Calculated properties

rhombohedral Be4Na3RbCl12 (space group R32)
functional: HSE
calculated minimum direct energy gap: 6.92 eV
calculated energy gap including spin-orbit interaction: 6.92 eV

tetragonal ZnRb2SiTe4 (space group I-42m)
functional: HSE
calculated minimum direct energy gap: 2.01 eV
calculated energy gap including spin-orbit interaction: 1.50 eV
calculated SOC-corrected minimum direct gap: 1.98 eV

monoclinic OsTb4Br4 (space group C2/c)
functional: r2SCAN+rVV10
remark: 4f levels left out
calculated minimum direct energy gap: 0.86 eV
calculated energy gap including spin-orbit interaction: 0.70 eV
calculated SOC-corrected minimum direct gap: 0.73 eV

Sr3CuNb2O9 (space group C2/m)
functional: r²SCAN
calculated minimum direct energy gap: 1.42 eV

monoclinic C15H17N3O2 (space group P21)
functional: HSE
calculated minimum direct energy gap: 4.29 eV
calculated energy gap including spin-orbit interaction: 4.29 eV

monoclinic CsVP2O8 (space group C2/m)
functional: HSE
calculated minimum direct energy gap: 2.31 eV
calculated energy gap including spin-orbit interaction: 2.28 eV

rhombohedral CsAtCl2 (space group R-3m)
functional: HSE
calculated minimum direct energy gap: 3.38 eV
calculated energy gap including spin-orbit interaction: 2.66 eV
calculated SOC-corrected minimum direct gap: 2.93 eV

monoclinic PaInTl2S4 (space group P2/m)
functional: HSE
calculated minimum direct energy gap: 0.95 eV
calculated energy gap including spin-orbit interaction: 0.37 eV
calculated SOC-corrected minimum direct gap: 0.69 eV

tetragonal TiRb2I2Cl4 (space group I4/mmm)
functional: HSE
calculated minimum direct energy gap: 2.43 eV
calculated energy gap including spin-orbit interaction: 2.16 eV
calculated SOC-corrected minimum direct gap: 2.18 eV

orthorhombic Gd2CN3Cl (space group Cmmm)
functional: r²SCAN
calculated minimum direct energy gap: 2.16 eV

monoclinic GeSi (space group P21)
functional: HSE
calculated minimum direct energy gap: 1.12 eV
calculated energy gap including spin-orbit interaction: 0.95 eV
experimental value: Si0.5Ge0.5 (alloy, amorphous): optical gap 1.45 eV (film, hydrogenated a-Si,Ge:H, about 50 at.% Ge, glow discharge, Tauc plot)

monoclinic UY2Na3Se6 (space group C2/m)
functional: HSE
calculated minimum direct energy gap: 1.16 eV